First-principles data

Calculations on YRu<sub>2</sub>RhB<sub>2</sub> (space group Cmmm) with r²SCAN yield a total magnetic moment per atom of 0.0 μ_B/atom.
Calculations on Sc<sub>3</sub>CoC<sub>4</sub> (space group Immm) with PBEsol yield a room-temperature resistivity of 41 uOhm cm.
Calculations on AgPt(CN)<sub>3</sub> (space group Cc) with TASK yield a calculated direct–fundamental bandgap difference (TASK) of 0.00 eV.
With r²SCAN, we obtain for Ba2CeTiO6 (space group C2/m) a total magnetic moment per atom of 0.0 μ_B/atom.